When CaLaIr4AsP3 (Imm2) is calculated with r²SCAN (remark: doubtful: the cell and its end members may not have kept one structure), the energy relative to the composition-weighted average of CaLaIr4P4 and CaLaIr4As4 in their P4/mmm forms is -17.61 meV/atom.